First-principles data

Q: What does revTPSS give for Ga4PNSb2 (#25)?
A: The density of states within about 0.2 eV of the Fermi energy is 0.161 states/eV per atom.

Task: estimate the MACE-MPA-0 (machine-learned potential) result for YZr2N3 (I4/mmm).
Answer: E_form -1.72 eV atom⁻¹

Q: What does r2SCAN+rVV10 give for TiNbMoZn (#99) (uniaxial [001] strain of -2%)?
A: The volume is 15.7 Å^3/atom.

Q: What does r2SCAN give for Fe6SnPb5 (#44)?
A: The density of states within about 0.4 eV of the Fermi energy is 0.544 states/eV per atom, the spin polarisation in the vicinity of the Fermi level is -25.67 %, the ω_max(Γ) of the simulation cell is 227.6 cm⁻¹, the highest spin magnetic moment among all atomic sites is 2.827 Bohr magnetons and the mixing enthalpy with respect to P6/mmm FeSn and P6/mmm FePb is 2.636 meV/atom.

Task: estimate the TASK result for B2NP (P-4m2).
Answer: hole effective mass (harmonic mean over directions) 0.249 m₀

Q: What does r2SCAN0 give for Cd6ZnS7 (#160)?
A: The calculated band gap is 3.17 eV.

Task: estimate the PBEsol result for YPtP2 (#119).
Answer: directionally averaged resistivity–mean free path product 17.10 10⁻¹⁶ Ω m², resistivity–mean free path product in the basal plane 18.09 10⁻¹⁶ Ω m², product of resistivity and electron mean free path along the c direction 15.41 10⁻¹⁶ Ω m², Poisson's ratio (Hill) 0.289, longitudinal sound speed in the polycrystalline material 5.335 km s⁻¹ and speed of sound (shear waves, polycrystal) 2.906 km s⁻¹

Task: estimate the r2SCAN+SOC result for BaO (barium oxide) (#194).
Answer: calculated direct band gap 2.514 eV
As measured, BaO (NaCl type, Fm-3m) has a smallest direct gap of 3.98 eV (single crystal, 2 K, direct gap at X point).